Computed values

| compound | space group | system | theory | remark | result |
|---|---|---|---|---|---|
| Ag4SnSb | P4/mmm | +1% biaxial strain in the (110) plane | HSE06 hybrid DFT | doubtful: the k-mesh, or the interpolation on it, may be too coarse | softest optical mode frequency at q = 0 (negative if unstable) 42.22 cm^-1 |
| Au1 Cs1 K1 P1 | P2_1/m, monoclinic | - | DFT (PBEsol) | - | softest optical mode frequency at q = 0 (negative if unstable) 34.72 cm^-1 |
| TiMo2Ga9 | Fmmm | - | HSE06 hybrid DFT | - | softest optical mode frequency at q = 0 (negative if unstable) 78.54 cm^-1 |
| Ba5Te3SSe | Cm | +5.4% shear strain between [001] and [010] | r2SCAN meta-GGA | - | softest optical mode frequency at q = 0 (negative if unstable) 43.72 cm^-1 |
| Mo4 Nb1 Zr1 | F-43m, cubic | - | MACE-MPA-0 (machine-learned potential) | - | softest optical mode frequency at q = 0 (negative if unstable) 116.0 cm^-1 |
| Al1 Hf4 N4 | I4/m, tetragonal | lattice fixed to that of ScHf4N4 | PET-OMat-S (machine-learned potential) | - | softest optical mode frequency at q = 0 (negative if unstable) 77.56 cm^-1 |
| Rb2LuScS4 | P-3m1 | - | r2SCAN+D3(BJ) | - | softest optical mode frequency at q = 0 (negative if unstable) 48.73 cm^-1; average ε∞ 4.876; long-wavelength refractive index n∞ averaged over polarisation directions 2.208; ne − no -0.255 |
| ZrIrCoAl | F-43m | +2.4% biaxial strain in the (001) plane, other dimensions held | MACE-MPA-0 (machine-learned potential) | - | softest optical mode frequency at q = 0 (negative if unstable) 138.6 cm^-1 |